First-principles data

a-InGaZnO (In:Ga:Zn = 3:1:1), O atom (bonded to 2 In and 2 Ga at 1.90 to 2.62 Å), pristine, quenched model 7 by LAK on r2SCAN geometries (remark: such values missed their lab check; a learned potential made the glass) => nuclear quadrupole coupling constant C_Q of ¹⁷O 4.58 MHz
a-InGaZnO (In:Ga:Zn = 2:1:1), O atom (neighbours Ga at 1.79 Å (which has 4 O), Ga at 1.89 Å (5 O), In at 2.13 Å (6 O); 3.44 Å from the defect) at an O vacancy holding two H (charge 0; as two H on metals; the missing O was bonded to 1 In, 2 Ga and 1 Zn; nearest metals Ga at 1.7 Å, Zn at 1.8 Å, In at 2.2 Å, Ga at 3.1 Å and In at 3.7 Å) by HSE06 on r2SCAN geometries (remark: such values missed their lab check; a learned potential made the glass) => nuclear quadrupole coupling constant C_Q of ¹⁷O 4.70 MHz, quadrupole asymmetry parameter η 0.38
a-InGaZnO (In:Ga:Zn = 1:4:1), O atom (bonded to 2 In and 2 Zn; 2.73 Å from the defect) at interstitial H (charge -1; as H on metal; nearest metals In at 1.8 Å, Ga at 2.2 Å, Ga at 2.5 Å, Ga at 2.7 Å and In at 2.8 Å) by HSE06 on r2SCAN geometries (remark: such values missed their lab check; a learned potential made the glass; usually not the lowest form at this charge; includes a lasting rearrangement of the glass) => nuclear quadrupole coupling constant C_Q of ¹⁷O 2.16 MHz
a-InGaO (In:Ga = 1:5), O atom (bonded to 1 In and 2 Ga; 3.64 Å from the defect) at an O vacancy holding two H (charge +2; as one H on metal and a hydroxyl; the missing O was bonded to 3 Ga; nearest metals Ga at 1.8 Å, Ga at 2.1 Å, Ga at 2.1 Å, Ga at 3.1 Å and Ga at 3.6 Å) by DFT-r2SCAN (remark: such values missed their lab check; a learned potential made the glass) => nuclear quadrupole coupling constant C_Q of ¹⁷O 5.68 MHz, quadrupole asymmetry parameter η 0.15
a-InGaZnO (In:Ga:Zn = 2:1:3), O atom (bonded to 1 In, 1 Ga and 2 Zn; 3.04 Å from the defect) at an O vacancy with one H 3.6 Å away (charge -1; as H on metal; the missing O was bonded to 1 In, 2 Ga and 1 Zn; the metals nearest to the vacant site are Ga at 1.3 Å, In at 1.7 Å, Zn at 2.7 Å, Ga at 3.1 Å and Zn at 3.3 Å) by HSE06 on r2SCAN geometries (remark: such values missed their lab check; a learned potential made the glass; metals trap two of the electrons, and in HSE06 such forms are almost never as stable as charge +1; the sign means little, as η is near 1) => nuclear quadrupole coupling constant C_Q of ¹⁷O -3.03 MHz
a-InGaZnO (In:Ga:Zn = 1:2:1), O atom (bonded to 3 Ga at 1.84 to 1.91 Å), pristine, quenched model 5 by LAK on r2SCAN geometries (remark: such values missed their lab check; a learned potential made the glass) => nuclear quadrupole coupling constant C_Q of ¹⁷O 3.94 MHz
amorphous Ga-Zn oxide (Ga:Zn = 1:1), O atom (bonded to 1 Ga and 3 Zn; 3.06 Å from the defect) at an O vacancy (charge +2; the missing O was bonded to 4 Zn; nearest metals Zn at 1.8 Å, Zn at 2.1 Å, Zn at 2.4 Å, Zn at 2.5 Å and Ga at 3.0 Å) by HSE06 on r2SCAN geometries (remark: such values missed their lab check; a learned potential made the glass) => nuclear quadrupole coupling constant C_Q of ¹⁷O -3.89 MHz
a-InGaZnO (In:Ga:Zn = 2:1:2), O atom (bonded to 1 Ga and 3 Zn; 2.92 Å from the defect) at an O vacancy (charge +2; the missing O was bonded to 3 In and 1 Zn; nearest metals Zn at 2.0 Å, In at 2.2 Å, In at 2.6 Å, Zn at 2.8 Å and In at 3.2 Å) by LAK on r2SCAN geometries (remark: such values missed their lab check; a learned potential made the glass) => nuclear quadrupole coupling constant C_Q of ¹⁷O 2.10 MHz
a-InZnO (In:Zn = 1:2), O atom (neighbours Zn at 2.01 Å (which has 4 O), Zn at 2.01 Å (5 O), In at 2.14 Å (6 O), In at 2.22 Å (6 O); 3.49 Å from the defect) at an O vacancy holding one H (charge +1; as H on metal; the missing O was bonded to 2 In and 2 Zn; nearest metals Zn at 1.9 Å, In at 2.1 Å, In at 2.2 Å, Zn at 2.7 Å and Zn at 3.4 Å) by LAK on r2SCAN geometries (remark: such values missed their lab check; a learned potential made the glass; includes a lasting rearrangement of the glass) => nuclear quadrupole coupling constant C_Q of ¹⁷O 1.88 MHz, quadrupole asymmetry parameter η 0.42
a-InGaZnO (In:Ga:Zn = 2:3:1), O atom (bonded to 4 Ga; 2.27 Å from the defect) at an O vacancy (charge +2; the missing O was bonded to 1 In and 2 Ga; nearest metals Ga at 2.3 Å, Ga at 2.4 Å, In at 2.6 Å, Zn at 2.8 Å and Ga at 3.1 Å) by HSE06 on r2SCAN geometries (remark: such values missed their lab check; a learned potential made the glass; includes a lasting rearrangement of the glass) => nuclear quadrupole coupling constant C_Q of ¹⁷O 3.96 MHz
a-GaZnO (Ga:Zn = 1:5), O atom (bonded to 1 Ga and 3 Zn; 3.22 Å from the defect) at interstitial H (charge +1; as a hydroxyl; nearest metals Zn at 2.5 Å, Zn at 2.5 Å, Zn at 2.6 Å, Zn at 2.8 Å and Zn at 2.9 Å) by HSE06 on r2SCAN geometries (remark: such values missed their lab check; a learned potential made the glass; includes a lasting rearrangement of the glass) => nuclear quadrupole coupling constant C_Q of ¹⁷O 1.95 MHz
a-GaZnO (Ga:Zn = 5:1), O atom (bonded to 3 Ga; 3.69 Å from the defect) at interstitial H (charge -1; as H on metal; nearest metals Zn at 1.6 Å, Ga at 1.8 Å, Ga at 2.7 Å, Ga at 2.8 Å and Ga at 2.8 Å) by DFT-r2SCAN (remark: such values missed their lab check; a learned potential made the glass; usually not the lowest form at this charge) => nuclear quadrupole coupling constant C_Q of ¹⁷O 5.72 MHz, quadrupole asymmetry parameter η 0.70
amorphous In-Ga oxide (In:Ga = 3:1), O atom (bonded to 3 In and 1 Ga; 3.00 Å from the defect) at interstitial H (charge -1; as a hydroxyl; nearest metals In at 2.6 Å, In at 2.6 Å, In at 2.7 Å, In at 2.7 Å and In at 3.1 Å) by HSE06 on r2SCAN geometries (remark: such values missed their lab check; a learned potential made the glass; metals trap two of the electrons, and in HSE06 such forms are almost never as stable as charge +1; includes a lasting rearrangement of the glass) => nuclear quadrupole coupling constant C_Q of ¹⁷O -2.76 MHz
Ga2O3 in the amorphous phase, O atom (bonded to 3 Ga at 1.82 to 1.95 Å), pristine, quenched model 6 by LAK on r2SCAN geometries (remark: such values missed their lab check; a learned potential made the glass) => nuclear quadrupole coupling constant C_Q of ¹⁷O 4.30 MHz
a-GaZnO (Ga:Zn = 1:2), O atom (bonded to 1 Ga and 2 Zn; 3.92 Å from the defect) at interstitial H (charge -1; as a hydroxyl; nearest metals Zn at 2.2 Å, Zn at 2.4 Å, Zn at 2.5 Å, Zn at 2.6 Å and Zn at 2.7 Å) by LAK on r2SCAN geometries (remark: such values missed their lab check; a learned potential made the glass; metals trap two of the electrons, and in HSE06 such forms are almost never as stable as charge +1; includes a lasting rearrangement of the glass) => nuclear quadrupole coupling constant C_Q of ¹⁷O 3.41 MHz
a-InGaO (In:Ga = 2:1), O atom (bonded to 3 In; to 4 In without the defect; 2.52 Å from the defect) at interstitial H (charge -1; as H on metal; nearest metals Ga at 1.6 Å, In at 2.5 Å, In at 2.8 Å, In at 3.0 Å and Ga at 3.2 Å) by HSE06 on r2SCAN geometries (remark: such values missed their lab check; a learned potential made the glass; usually not the lowest form at this charge) => nuclear quadrupole coupling constant C_Q of ¹⁷O 2.94 MHz
In2O3 in the amorphous phase, O atom (bonded to 4 In; 2.74 Å from the defect) at an O vacancy (charge 0; the missing O was bonded to 4 In; nearest metals In at 1.9 Å, In at 2.1 Å, In at 2.3 Å, In at 2.8 Å and In at 3.9 Å) by DFT-r2SCAN (remark: such values missed their lab check; a learned potential made the glass; the structure isn't a minimum in HSE06; it may ionize in a larger cell) => nuclear quadrupole coupling constant C_Q of ¹⁷O 2.40 MHz, quadrupole asymmetry parameter η 0.28
a-InGaO (In:Ga = 1:2), O atom (bonded to 1 In and 2 Ga; 2.90 Å from the defect) at interstitial H (charge -1; as H on metal; nearest metals Ga at 1.5 Å, Ga at 2.8 Å, Ga at 3.0 Å, Ga at 3.3 Å and In at 3.4 Å) by HSE06 on r2SCAN geometries (remark: such values missed their lab check; a learned potential made the glass; usually not the lowest form at this charge) => nuclear quadrupole coupling constant C_Q of ¹⁷O 5.18 MHz
a-InGaZnO (In:Ga:Zn = 3:2:1), O atom (bonded to 1 In, 1 Ga and 1 Zn; 3.98 Å from the defect) at an O vacancy (charge 0; the missing O was bonded to 2 In, 1 Ga and 1 Zn; nearest metals Zn at 1.5 Å, Ga at 1.7 Å, In at 2.2 Å, In at 2.7 Å and In at 3.2 Å) by HSE06 on r2SCAN geometries (remark: such values missed their lab check; a learned potential made the glass) => nuclear quadrupole coupling constant C_Q of ¹⁷O 6.85 MHz
amorphous In-Ga oxide (In:Ga = 1:1), O atom (bonded to 2 In and 1 Ga; 2.90 Å from the defect) at interstitial H (charge +1; as a hydroxyl; nearest metals Ga at 2.3 Å, Ga at 2.4 Å, Ga at 2.7 Å, Ga at 2.8 Å and In at 2.9 Å) by HSE06 on r2SCAN geometries (remark: such values missed their lab check; a learned potential made the glass) => nuclear quadrupole coupling constant C_Q of ¹⁷O 5.67 MHz
a-InZnO (In:Zn = 1:1), O atom (bonded to 2 In and 2 Zn; 1.60 Å from the defect) at an O vacancy holding two H (charge +2; as one H on metal and a hydroxyl; the missing O was bonded to 3 In and 1 Zn; nearest metals Zn at 1.8 Å, In at 2.2 Å, In at 2.3 Å, In at 2.8 Å and In at 3.0 Å) by DFT-r2SCAN (remark: such values missed their lab check; a learned potential made the glass) => nuclear quadrupole coupling constant C_Q of ¹⁷O 1.88 MHz, quadrupole asymmetry parameter η 0.88
a-InGaZnO (In:Ga:Zn = 4:1:1), O atom (bonded to 2 In and 2 Zn at 2.02 to 2.26 Å), pristine, quenched model 7 by LAK on r2SCAN geometries (remark: such values missed their lab check; a learned potential made the glass) => nuclear quadrupole coupling constant C_Q of ¹⁷O 2.92 MHz
amorphous In-Zn oxide (In:Zn = 1:5), O atom (bonded to 4 Zn; 2.97 Å from the defect) (the higher in coupling of 2 such) at an O vacancy holding one H (charge +1; as H on metal; the missing O was bonded to 4 Zn; nearest metals Zn at 1.9 Å, Zn at 2.0 Å, Zn at 2.0 Å, Zn at 2.6 Å and In at 3.0 Å) by HSE06 on r2SCAN geometries (remark: such values missed their lab check; a learned potential made the glass) => nuclear quadrupole coupling constant C_Q of ¹⁷O 1.28 MHz
amorphous Ga-Zn oxide (Ga:Zn = 2:1), O atom (bonded to 1 Ga and 2 Zn; 3.79 Å from the defect) at an O vacancy holding two H (charge 0; as two H on metals; the missing O was bonded to 3 Ga; nearest metals Ga at 1.8 Å, Ga at 2.1 Å, Ga at 2.2 Å, Zn at 3.4 Å and Ga at 3.5 Å) by DFT-r2SCAN (remark: such values missed their lab check; a learned potential made the glass) => nuclear quadrupole coupling constant C_Q of ¹⁷O 5.70 MHz, quadrupole asymmetry parameter η 0.62